First-principles data

r²SCAN+rVV10 run on ZrCl2 (P3m1, trigonal) finished: ΔH_f = -1.9 eV per atom [experiment: ZrCl2 (phase not stated): formation enthalpy = -502 kJ/mol (298.15 K)]
r²SCAN+rVV10 run on ordered HgBr0.5Cl0.5 (I4mm, tetragonal) finished: ΔH_f = -0.6 eV per atom
r²SCANh run on LiMgN (Pnma) finished: ΔH_f = -0.8 eV per atom
r²SCAN+rVV10 run on K2PtBr4 (P4/mmm) finished: ΔH_f = -1.3 eV per atom [experiment: formation enthalpy = -915 kJ/mol (298 K)]
r²SCAN+rVV10 run on Rb2NaGdCl6 (P21/c, monoclinic) finished: ΔH_f = -2.5 eV per atom
r2SCAN meta-GGA run on ZnCN2 (I-42d) finished: ΔH_f = -0.1 eV per atom
r²SCAN+U run on Ca2V3O7 (P1, triclinic) finished: ΔH_f = -2.7 eV per atom
r²SCAN+rVV10 run on Ba2ZrS4 (I4/mmm) finished: ΔH_f = -2.2 eV per atom
r2SCAN meta-GGA run on WRe2B3 (P-62m, hexagonal) finished: ΔH_f = -0.2 eV per atom
HSE06 hybrid DFT run on Lu2CdO4 (Fd-3m, cubic) finished: ΔH_f = -2.9 eV per atom
r²SCAN+rVV10 run on Sb3S4I (P21/m, monoclinic) finished: ΔH_f = -0.3 eV per atom
DFT (PBE) run on Na3ScF6 (P21/c) finished: ΔH_f = -3.3 eV per atom
r2SCAN meta-GGA run on SrCrBi (P4/nmm, tetragonal) finished: ΔH_f = -0.5 eV per atom
r2SCAN meta-GGA run on YNpIr3In (P-3m1) finished: ΔH_f = -0.7 eV per atom
r²SCAN+U run on LuUF8 (P-42m) finished: ΔH_f = -4.0 eV per atom
r²SCAN+U run on LaBiMn2O6 (Cc, monoclinic) finished: ΔH_f = -2.3 eV per atom